[a search for hops corrected in HSE06 (with a learned potential, which alone relaxed some or all structures)] Ca2Ti3O8 (C2/m) (remark: here with no correction for the supercell's size): HSE06 migration barrier of interstitial Cu along the lowest-energy path = 0.572 eV
[r2SCAN+U+rVV10] spinel ZnGa2O4 (Fd-3m), (100) surface (remark: may be polar): surface energy σ = 2.1 J m-2
[DFT-r2SCAN] Rh2Be2Zn (P4/mbm): shear elastic modulus = 97 GPa, E = 250 GPa
[DFT-r2SCAN] Nb12Ga3Sb (Pmmm): theoretical density = 8.55 g cm⁻³, ΔE vs. competing phases = 44 meV per atom, E_coh per atom = 5.75 eV per atom, DOS at the Fermi level = 1.30 per eV per atom
[r2SCAN+rVV10] CsScSe2 (R-3m): E_f = -1.9 eV per atom
[DFT-r2SCAN] Pt9Ag17Hg (R3m), (10-11) surface: surface energy σ = 1.1 J m-2
[DFT-r2SCAN] Ac3CoO6 (Cmc21), (110) surface (remark: about 0.7 eV more on a face of like energy): E_vac − E_CBM (semilocal DFT) = 2.27 eV, semilocal IP = 3.15 eV
[DFT-r2SCAN] Li5Bi (P-3m1): atomic volume = 19 Å³/atom
[DFT-r2SCAN] Ag16CuHg7Si8O32 (P2): shear elastic modulus = 20 GPa, E = 55 GPa
[the study of a defect (r2SCAN, against HSE06's band edges)] wurtzite GaN, point defect Al_i: defect formation energy (DFE) with E_F at the center of the band gap, under defect-favoring growth conditions = 5.53 eV, midgap interstitial formation energy E_form relative to the elemental phase = 3.57 eV
[DFT-r2SCAN] Ce3GeTe2 (C2/m): theoretical density = 6.42 g cm⁻³, ΔE vs. competing phases = -22 meV per atom, E_coh per atom = 4.93 eV per atom, DOS at the Fermi level = 0.49 per eV per atom
[DFT-r2SCAN] Ir2Zn5 (C2/c): elongation of the Wulff shape = 1, flatness of the Wulff construction = 1.11, surface area fraction of the dominant form on the equilibrium crystal shape = 25 %, ⟨γ⟩_Wulff = 1.42 J m-2, E_form (5 nm NP) = -0.082 eV per atom, sphericity of the equilibrium crystal shape = 0.94